Calculated properties

| formula | space group | functional | lattice energy by CCSD(T) [kJ/mol] |
|---|---|---|---|
| CF4 | C2/c | CCSD(T) on pairs of molecules (with Hartree-Fock, MP2 and D4 for the rest) | 18.0 |